With PBEsol on HSE06 geometries, we obtain for the complex formed by a lithium dopant on a gallium site and a zinc dopant on a gallium site in wurtzite GaN (space group P6₃mc) (charge -1, spin 1, about Cs symmetry, nucleus: Ga with 4 N at 1.90 to 1.95 Å, 1.95 Å from the atom with the most spin, mean of 2 alike) a quadrupole coupling eQVzz/h of ⁶⁹Ga of 14.7 MHz and a net spin on the atom (in its Voronoi cell) of -0.001 electrons.